Calculated properties

[r2SCAN] gamma-MoC [#187], -0.75% biaxial strain in the (0001) plane: electronic density of states near the Fermi level (within about 0.2 eV) = 0.193 states/eV per atom, mean magnitude of the group velocity on the Fermi surface = 5.846 10⁵ m/s, strain energy = 2.929 meV per atom, mean biaxial stress (tension positive) = -6.225 GPa
[r2SCAN] Zn2GaMg [#51], +1% uniaxial strain along [001]: electronic density of states near the Fermi level (within about 0.2 eV) = 0.297 states/eV per atom, strain energy = 0.443 meV per atom, σ (uniaxial, tension positive) = 1.135 GPa
[HSE06] α′-Ag3In [Pm-3m], +1.2% uniaxial strain along [111]: electronic density of states near the Fermi level (within about 0.2 eV) = 0.250 states/eV per atom, mean magnitude of the group velocity on the Fermi surface = 14.56 10⁵ m/s
[r2SCAN] Ba2AgAuIn [#44], -1.2% uniaxial strain along [010]: electronic density of states near the Fermi level (within about 0.2 eV) = 0.652 states/eV per atom, strain energy = 0.502 meV per atom, σ (uniaxial, tension positive) = -0.411 GPa
[LDA] AlB4NAs4 [R3m], at 5 GPa (remark: doubtful): electronic density of states near the Fermi level (within about 0.2 eV) = 0.141 states/eV per atom
[r2SCAN] Ta4Pt5Pd [#123], on the lattice of V4Pt5Pd: electronic density of states near the Fermi level (within about 0.2 eV) = 0.522 states/eV per atom
[PBEsol] Ru4Cu3Ag2 [#44], at 2 GPa: electronic density of states near the Fermi level (within about 0.2 eV) = 0.923 states/eV per atom
[PBEsol] NiCu2 [#12], at 16 GPa: electronic density of states near the Fermi level (within about 0.2 eV) = 0.651 states/eV per atom
[LDA] YNiCu [Pmma]: electronic density of states near the Fermi level (within about 0.2 eV) = 0.646 states/eV per atom
[HSE06] V6NO [R-3]: electronic density of states near the Fermi level (within about 0.2 eV) = 0.510 states/eV per atom
[mBEEF] InYAl [#189], on the lattice of InYZn: electronic density of states near the Fermi level (within about 0.2 eV) = 0.538 states/eV per atom
[vdW-DF-C09] TiWAl6 [#12]: electronic density of states near the Fermi level (within about 0.2 eV) = 0.231 states/eV per atom
[PBEsol] La4InSbSe2 [#10]: electronic density of states near the Fermi level (within about 0.2 eV) = 0.525 states/eV per atom, Voigt–Reuss–Hill shear modulus = 27.14 GPa, Young's modulus (Voigt–Reuss–Hill average) = 70.97 GPa, Poisson's ratio from the Hill-averaged bulk and shear moduli = 0.307, polycrystalline P-wave velocity = 3.883 km s⁻¹, transverse sound velocity vt of the polycrystalline aggregate = 2.047 km s⁻¹
[r2SCAN] CoCu3Al4 [P4/mmm]: electronic density of states near the Fermi level (within about 0.2 eV) = 0.199 states/eV per atom, spin polarization ratio near the Fermi energy = 14.83 %, maximum local spin moment = 0.830 μB
[LDA] Sr6In2O [#225], -0.5% uniaxial strain along [111]: electronic density of states near the Fermi level (within about 0.2 eV) = 1.238 states/eV per atom
[HSE06] In3As2Sb [#164], +1.2% uniaxial strain along [0001]: electronic density of states near the Fermi level (within about 0.2 eV) = 0.352 states/eV per atom
[PBEsol] SrZn5P4 [#164]: electronic density of states near the Fermi level (within about 0.2 eV) = 0.121 states/eV per atom
[r2SCAN] Co3Ga [Pm-3m], +2% biaxial strain in the (001) plane, other dimensions held: electronic density of states near the Fermi level (within about 0.2 eV) = 1.100 states/eV per atom, mean magnitude of the group velocity on the Fermi surface = 2.971 10⁵ m/s, spin polarization ratio near the Fermi energy = -66.63 %, maximum local spin moment = 1.832 μB
[HSE06] PtZn8 [I4/mmm]: electronic density of states near the Fermi level (within about 0.2 eV) = 0.217 states/eV per atom
[AM05] Hg6Cu [#166]: electronic density of states near the Fermi level (within about 0.2 eV) = 0.286 states/eV per atom
[LDA] AsS [#186] (remark: doubtful): electronic density of states near the Fermi level (within about 0.2 eV) = 0.829 states/eV per atom
[vdW-DF-cx] ZrHf3Si3Ge [Pm], on the lattice of ZrTi3Si3Ge: electronic density of states near the Fermi level (within about 0.2 eV) = 0.233 states/eV per atom
[HSEsol] Mn5Fe [#8], -0.8% biaxial strain in the (100) plane: electronic density of states near the Fermi level (within about 0.2 eV) = 0.809 states/eV per atom
[HSE06] Y3CoTe [#11]: electronic density of states near the Fermi level (within about 0.2 eV) = 0.386 states/eV per atom